Simulation summary

intermetallic Sr2PdAg (010) in P21/m, No. 11, film 9.2 angstroms in thickness by DFT (PBEsol) => work function 2.77 eV
Sn3CuO4 (tin copper oxide), O-site As (next to 1 Cu) in a sheet, As doping level: 25% by DFT (PBEsol) => density of states within about 0.4 eV of the Fermi level 0.269 states/eV per atom
BiAlO3 (bismuth aluminum oxide), thin (001)-oriented layer, ≈10-Å-thick layer with the outermost Bi substituted by La, indices in the ordered crystal's lattice basis by hybrid DFT (HSE06) => computed smallest direct gap 4.370 eV
intermetallic SrPtCuZn in R3m, No. 160 by OFR2 (remark: doubtful) => density of states within about 0.4 eV of the Fermi level 0.367 states/eV per atom
YRh4Ge2 (yttrium rhodium germanide) in P42/mnm, No. 136, (001) facet, film 7.7 angstroms in thickness by HISS => work function 4.44 eV
intermetallic Y2CoZn in P4/mmm, No. 123, neutral Co-on-Zn antisite, 32-atom host supercell by SOGGA => density of states within about 0.4 eV of the Fermi level 0.810 states/eV per atom, spin polarisation near the Fermi level -10.49 %, net spin moment of the cell 4.566 μB, largest spin moment on one atom 0.906 μB
intermetallic ZrPd5Ag2 (100) in I4/mmm, No. 139, film 6.0 angstroms in thickness by hybrid DFT (HSE06) => computed band gap 0.00 eV
intermetallic Y4RhNi3 in Pmm2, No. 25 by HSE12 => density of states within about 0.4 eV of the Fermi level 0.508 states/eV per atom